the cleavage of the Ga–As bond by HF in water for the Ga(OH)2(H2O)-AsH2 cluster model of GaAs (1 M etchant, 3 more waters treated explicitly, bond from the metal to the incoming group forms first) was studied in LC-ωPBE-D3(BJ)/SMD//B3LYP-D4 (remark: this method missed its lab check; the change with temperature is unreliable; the metal has fewer neighbors than in many solids, so may react far more easily than its film; the metal may hold too few waters; ωB97M-V's barriers on metals are below measured ones), where its decadic logarithm of the Eyring–Polanyi rate per bond in s⁻¹ at 80 °C with etchant at 1 mol dm⁻³ equals 2.8.

Within LC-ωPBE-D3(BJ)/SMD//B3LYP-D4, Si–F bond scission by OH⁻(aq) in the Si(SiH3)3–F cluster representing a halogen-etched Si surface (6 added explicit waters, c(etchant) = 1 mol/L, along the associative path) (remark: this method missed its lab check; the change with temperature is unreliable; rough, as its top isn't a saddle) is found to have a decadic logarithm of the Eyring–Polanyi rate per bond in s⁻¹ at 80 °C with etchant at 1 mol dm⁻³ of 8.0.

Si-O scission by F⁻ (aqueous, HSQ cluster model SiH2(OSiH3)-OSiH3) (3 added explicit waters, c(etchant) = 1 mol/L, along the associative path) was studied in DLPNO-CCSD(T)/CBS//B3LYP-D4 plus ωB97M-V/SMD solvation (remark: this method missed its lab check; the change with temperature is unreliable; rough, as its top isn't a saddle), where its decadic logarithm of the Eyring–Polanyi rate per bond in s⁻¹ at 80 °C with etchant at 1 mol dm⁻³ equals -6.9.

the aqueous cleavage of the Ge-S bond of Ge(OH)3-SGeH3 (a cluster model of sulfur-passivated germanium) by HF with H3O⁺ (3 further explicit waters, etchant at 1 mol/L, its parts already together, associative path) was studied in ωB97M-V/C-PCM//B3LYP-D4 (remark: this method missed its lab check; the change with temperature is unreliable), where its common logarithm of the transition-state theory (TST) rate per bond per second with 1 molar pre-associated etchant at 80 °C equals 0.6.

the aqueous cleavage of the Si-O bond of Si(OH)2(O⁻)-OSiH3 (a cluster model of SiO2 in an alkali) by HF with H3O⁺ (3 more waters included explicitly, 1 mol dm⁻³ etchant with its components already associated, proceeds associatively) was studied in LC-ωPBE-D3(BJ)/SMD//B3LYP-D4 (remark: this method missed its lab check; the change with temperature is unreliable), where its common logarithm of the transition-state theory (TST) rate per bond per second with 1 molar pre-associated etchant at 80 °C equals 7.5.

the In–P bond-breaking step in the wet etching of InP (modeled by the In(OH)2(H2O)-PH2 cluster) by CH3COOH(aq) (1 M etchant, 3 more waters treated explicitly, bond from the metal to the incoming group forms first) was studied in LC-ωPBE-D3(BJ)/SMD//B3LYP-D4 (remark: this method missed its lab check; the change with temperature is unreliable; the metal has fewer neighbors than in many solids, so may react far more easily than its film; the metal may hold too few waters; ωB97M-V's barriers on metals are below measured ones), where its decadic logarithm of the Eyring–Polanyi rate per bond in s⁻¹ at 80 °C with etchant at 1 mol dm⁻³ equals 0.2.

Within r2SCAN-D4/SMD//B3LYP-D4, aqueous-phase oxidation by peroxyacetic acid of the Si-Si bond in silicon modeled as a Si(OH)2F-SiH3 cluster (1 M etchant, +3 explicit H2O, multi-step oxidation) (remark: this method missed its lab check; the change with temperature is unreliable) is found to have a decadic logarithm of the Eyring–Polanyi rate per bond in s⁻¹ at 80 °C with etchant at 1 mol dm⁻³ of 5.8.

Within LC-ωPBE-D3(BJ)/SMD//B3LYP-D4, the cleavage of the Ga–O bond by HCl in water for the Ga(OH)F(H2O)-OGa(OH)2(H2O) cluster model of Ga2O3 (3 additional explicit water molecules, 1 M preassociated etchant, incoming ligand binds to the metal first) (remark: this method missed its lab check; the change with temperature is unreliable; the metal has fewer neighbors than in many solids, so may react far more easily than its film; the metal may hold too few waters; ωB97M-V's barriers on metals are below measured ones; forms with a further bridge, which can be much lower, were left out) is found to have a common logarithm of the transition-state theory (TST) rate per bond per second with 1 molar pre-associated etchant at 80 °C of 6.1.

Within LC-ωPBE-D3(BJ)/SMD//B3LYP-D4, Si-Br hydrolysis (aq., NH3-assisted, Si(SiH3)3-Br cluster for post-halogen-etch Si) (with 3 extra water molecules treated explicitly, 1 mol L⁻¹ etchant, direct pathway involving no adduct) (remark: this method missed its lab check; the change with temperature is unreliable; rough, as its top isn't a saddle) is found to have a decadic logarithm of the Eyring–Polanyi rate per bond in s⁻¹ at 80 °C with etchant at 1 mol dm⁻³ of 6.8.

Within DLPNO-CCSD(T)/CBS//B3LYP-D4 plus ωB97M-V/SMD solvation, the aqueous cleavage of the Si-Si bond of SiH(SiH3)F-SiH3 (a cluster model of silicon) by water (3 further explicit waters, in pure water, associative path) (remark: this method missed its lab check; the change with temperature is unreliable) is found to have a log10 of the Eyring rate constant per bond (s⁻¹) in pure water at 80 °C of -4.4 and a log10 of the Eyring rate constant per bond (s⁻¹) in pure water at 160 °C of -2.6.

Within LC-ωPBE-D3(BJ)/SMD//B3LYP-D4, the oxidative attack of HOCl on the Si–Si bond of SiH(SiH3)2–SiH3 (a cluster representing silicon) in water (3 additional explicit water molecules, 1 M etchant, single-step oxidation) (remark: this method missed its lab check; the change with temperature is unreliable) is found to have a decadic logarithm of the Eyring–Polanyi rate per bond in s⁻¹ at 80 °C with etchant at 1 mol dm⁻³ of -7.0.

Si-O bond breaking by HF2⁻(aq) in SiO2 modeled as a SiF3-OSiH3 cluster (3 added explicit waters, c(etchant) = 1 mol/L, along the associative path) was studied in r2SCAN-D4/SMD//B3LYP-D4 (remark: this method missed its lab check; the change with temperature is unreliable; rough, as its top isn't a saddle), where its decadic logarithm of the Eyring–Polanyi rate per bond in s⁻¹ at 80 °C with etchant at 1 mol dm⁻³ equals 8.1.

the aqueous cleavage of the Ge-H bond of GeH(GeH3)2-H (a cluster model of germanium) by NH2O⁻ (3 further explicit waters, etchant at 1 mol/L, direct path with no adduct) was studied in PBE0-D3(BJ)/SMD//B3LYP-D4 (remark: this method missed its lab check; the change with temperature is unreliable; ωB97M-V's barriers for Ge and SiGe are far above those from measured etch rates), where its decadic logarithm of the Eyring–Polanyi rate per bond in s⁻¹ at 80 °C with etchant at 1 mol dm⁻³ equals -7.3.

Within LC-ωPBE-D3(BJ)/SMD//B3LYP-D4, the aqueous cleavage of the Si-O bond of Si(OH)-O at a corner of the prism Si6O9, on the edge between its two triangles, whose other corners bear H (a cluster model of SiO2) by OH⁻ (3 added explicit waters, c(etchant) = 1 mol/L, along the associative path) (remark: this method missed its lab check; the change with temperature is unreliable) is found to have a decadic logarithm of the Eyring–Polanyi rate per bond in s⁻¹ at 80 °C with etchant at 1 mol dm⁻³ of 2.4.

Within ωB97M-V/C-PCM//B3LYP-D4, Si–O bond cleavage in SiH2(OH)–OSiH3 (HSQ cluster model) by HF2⁻ in aqueous solution (3 added explicit waters, c(etchant) = 1 mol/L, along the associative path) (remark: this method missed its lab check; the change with temperature is unreliable) is found to have a decadic logarithm of the Eyring–Polanyi rate per bond in s⁻¹ at 80 °C with etchant at 1 mol dm⁻³ of 4.9.

the aqueous cleavage of the Si-Si bond of SiH2-SiH2 in the ring SiH2(SiH2)4 (a cluster model of amorphous silicon) by F⁻ (3 added explicit waters, c(etchant) = 1 mol/L, along the associative path) was studied in ωB97M-V/C-PCM//B3LYP-D4 (remark: this method missed its lab check; the change with temperature is unreliable), where its decadic logarithm of the Eyring–Polanyi rate per bond in s⁻¹ at 80 °C with etchant at 1 mol dm⁻³ equals -0.1.

Within ωB97M-V/C-PCM//B3LYP-D4, the aqueous cleavage of the Si-O bond of Si(OH)3-OC2H5 (a cluster model of deposited SiO2) by HF2⁻ (3 added explicit waters, c(etchant) = 1 mol/L, along the associative path) (remark: this method missed its lab check; the change with temperature is unreliable) is found to have a decadic logarithm of the Eyring–Polanyi rate per bond in s⁻¹ at 80 °C with etchant at 1 mol dm⁻³ of 3.7.

Within LC-ωPBE-D3(BJ)/SMD//B3LYP-D4, the oxidation of the Si–Si bond in the silicon cluster model Si(SiH3)2(OH)-SiH3 by HO2⁻ in aqueous solution (1 M etchant, +6 explicit H2O, multi-step oxidation) (remark: this method missed its lab check; the change with temperature is unreliable) is found to have a decadic logarithm of the Eyring–Polanyi rate per bond in s⁻¹ at 80 °C with etchant at 1 mol dm⁻³ of 6.0.

Cl⁻-mediated splitting of Al(OH)2(H2O)-NHAl(OH)2(H2O) (AlN model cluster) at its Al–N bond under aqueous conditions (1 M etchant, 3 more waters treated explicitly, bond from the metal to the incoming group forms first) was studied in r2SCAN-D4/SMD//B3LYP-D4 (remark: this method missed its lab check; the change with temperature is unreliable; the metal has fewer neighbors than in many solids, so may react far more easily than its film; the metal may hold too few waters; ωB97M-V's barriers on metals are below measured ones; forms with a further bridge, which can be much lower, were left out), where its decadic logarithm of the Eyring–Polanyi rate per bond in s⁻¹ at 80 °C with etchant at 1 mol dm⁻³ equals 4.4.

the aqueous cleavage of the Zr-N bond of Zr(OH)3-NHZr(OH)3 (a cluster model of the oxidised surface of a nitride of Zr) by HCl (3 further explicit waters, etchant at 1 mol/L, its parts already together, a path on which the metal first binds the new group) was studied in LC-ωPBE-D3(BJ)/SMD//B3LYP-D4 (remark: this method missed its lab check; the change with temperature is unreliable; rough, as its top isn't a saddle; the metal has fewer neighbors than in many solids, so may react far more easily than its film; the metal may hold too few waters; ωB97M-V's barriers on metals are below measured ones; forms with a further bridge, which can be much lower, were left out), where its common logarithm of the transition-state theory (TST) rate per bond per second with 1 molar pre-associated etchant at 80 °C equals 2.6.

the aqueous cleavage of the Si-Si bond of SiH2-Si on an edge of a ten-atom cage cut from silicon and capped with H, as on a (100) face (a cluster model of silicon) by HF2⁻ (3 further explicit waters, etchant at 1 mol/L, associative path) was studied in ωB97M-V/C-PCM//B3LYP-D4 (remark: this method missed its lab check; the change with temperature is unreliable; rough, as its top isn't a saddle; B3LYP-D4 and ωB97M-V disagree, so the saddle may be misplaced), where its decadic logarithm of the Eyring–Polanyi rate per bond in s⁻¹ at 80 °C with etchant at 1 mol dm⁻³ equals -2.4.

F⁻-mediated splitting of Sc(OH)F(H2O)-OSc(OH)2(H2O) (Sc2O3 model cluster) at its Sc–O bond under aqueous conditions (1 M etchant, 3 more waters treated explicitly, bond from the metal to the incoming group forms first) was studied in r2SCAN-D4/SMD//B3LYP-D4 (remark: this method missed its lab check; the change with temperature is unreliable; the metal has fewer neighbors than in many solids, so may react far more easily than its film; the metal may hold too few waters; ωB97M-V's barriers on metals are below measured ones; forms with a further bridge, which can be much lower, were left out), where its decadic logarithm of the Eyring–Polanyi rate per bond in s⁻¹ at 80 °C with etchant at 1 mol dm⁻³ equals 6.1.

Within r2SCAN-D4/SMD//B3LYP-D4, ethylenediamine-assisted hydrolysis of the Si–N bond in the silicon nitride cluster model Si(NHSiH3)2F-NHSiH3 in aqueous solution (3 added explicit waters, c(etchant) = 1 mol/L, along the associative path) (remark: this method missed its lab check; the change with temperature is unreliable; ωB97M-V's Si-N barriers are far below those from measured etch rates) is found to have a decadic logarithm of the Eyring–Polanyi rate per bond in s⁻¹ at 80 °C with etchant at 1 mol dm⁻³ of 4.8.

Within LC-ωPBE-D3(BJ)/SMD//B3LYP-D4, the rupture of the Ge–N bond of Ge(OH)3-NH2 (a molecular model of the oxidised surface of germanium nitride) by the HF2⁻ anion in water (3 added explicit waters, c(etchant) = 1 mol/L, along the associative path) (remark: this method missed its lab check; the change with temperature is unreliable) is found to have a decadic logarithm of the Eyring–Polanyi rate per bond in s⁻¹ at 80 °C with etchant at 1 mol dm⁻³ of 6.5.

the aqueous cleavage of the Al-N bond of Al(OH)2(H2O)-NHAl(OH)2(H2O) (a cluster model of AlN) by H2O2 (keeping its O-O bond) (3 further explicit waters, etchant at 1 mol/L, a path on which the metal first binds the new group) was studied in PBE0-D3(BJ)/SMD//B3LYP-D4 (remark: this method missed its lab check; the change with temperature is unreliable; the metal has fewer neighbors than in many solids, so may react far more easily than its film; the metal may hold too few waters; ωB97M-V's barriers on metals are below measured ones; forms with a further bridge, which can be much lower, were left out), where its decadic logarithm of the Eyring–Polanyi rate per bond in s⁻¹ at 80 °C with etchant at 1 mol dm⁻³ equals 3.1.

Within PBE0-D3(BJ)/SMD//B3LYP-D4, the aqueous Si(CH2SiH3)(OH)2-NHSiH3 + HF + H3O⁺ reaction (Si–N cleavage, SiCN cluster model) (3 more waters included explicitly, 1 mol dm⁻³ etchant with its components already associated, proceeds associatively) (remark: this method missed its lab check; the change with temperature is unreliable; ωB97M-V's Si-N barriers are far below those from measured etch rates) is found to have a common logarithm of the transition-state theory (TST) rate per bond per second with 1 molar pre-associated etchant at 80 °C of 7.2.

Within LC-ωPBE-D3(BJ)/SMD//B3LYP-D4, H3PO4-induced Ge-Ge bond breaking in GeH2(GeH3)-GeH3 (a germanium cluster model) in water (with 3 extra water molecules treated explicitly, 1 mol L⁻¹ etchant, direct pathway involving no adduct) (remark: this method missed its lab check; the change with temperature is unreliable; ωB97M-V's barriers for Ge and SiGe are far above those from measured etch rates) is found to have a decadic logarithm of the Eyring–Polanyi rate per bond in s⁻¹ at 80 °C with etchant at 1 mol dm⁻³ of -15.5 and a decadic logarithm of the Eyring–Polanyi rate per bond in s⁻¹ at 160 °C with etchant at 1 mol dm⁻³ of -12.1.

the aqueous cleavage of the Si-N bond of Si(NHSiH3)(NH2)2-NHSiH3 (a cluster model of silicon nitride) by F⁻ (3 further explicit waters, etchant at 1 mol/L, associative path) was studied in ωB97M-V/C-PCM//B3LYP-D4 (remark: this method missed its lab check; the change with temperature is unreliable; ωB97M-V's Si-N barriers are far below those from measured etch rates), where its decadic logarithm of the Eyring–Polanyi rate per bond in s⁻¹ at 80 °C with etchant at 1 mol dm⁻³ equals -1.0.

Within DLPNO-CCSD(T)/CBS//B3LYP-D4 plus ωB97M-V/SMD solvation, the cleavage of the B–N bond by HF in water for the B(OH)2-NHSiH3 cluster model of SiBN (3 added explicit waters, c(etchant) = 1 mol/L, along the associative path) (remark: this method missed its lab check; the change with temperature is unreliable) is found to have a decadic logarithm of the Eyring–Polanyi rate per bond in s⁻¹ at 80 °C with etchant at 1 mol dm⁻³ of -0.7.

aqueous Ge–H oxidation of Ge, modeled by the cluster Ge(GeH3)3-H, with HO2⁻ as the oxidizing agent (3 additional explicit water molecules, 1 M etchant, single-step oxidation) was studied in r2SCAN-D4/SMD//B3LYP-D4 (remark: this method missed its lab check; the change with temperature is unreliable; ωB97M-V's barriers for Ge and SiGe are far above those from measured etch rates), where its decadic logarithm of the Eyring–Polanyi rate per bond in s⁻¹ at 80 °C with etchant at 1 mol dm⁻³ equals 1.4.

Within ωB97M-V/C-PCM//B3LYP-D4, the aqueous cleavage of the Si-O bond of Si(OH)3-OC2H5 (a cluster model of deposited SiO2) by acid hydrolysis with H3O⁺ (3 added explicit waters, c(etchant) = 1 mol/L, along the associative path) (remark: this method missed its lab check; the change with temperature is unreliable; probably too high, as the hydronium must stay beside the bond) is found to have a decadic logarithm of the Eyring–Polanyi rate per bond in s⁻¹ at 80 °C with etchant at 1 mol dm⁻³ of 1.2 and a decadic logarithm of the Eyring–Polanyi rate per bond in s⁻¹ at 160 °C with etchant at 1 mol dm⁻³ of 1.3.

Within r2SCAN-D4/SMD//B3LYP-D4, Si(OSiH3)3–CH3 + NH2O⁻(aq) (Si–C cleavage, low-k SiCOH cluster model) (3 added explicit waters, c(etchant) = 1 mol/L, along the associative path) (remark: this method missed its lab check; the change with temperature is unreliable; B3LYP-D4 and ωB97M-V disagree, so the saddle may be misplaced) is found to have a decadic logarithm of the Eyring–Polanyi rate per bond in s⁻¹ at 80 °C with etchant at 1 mol dm⁻³ of -5.9.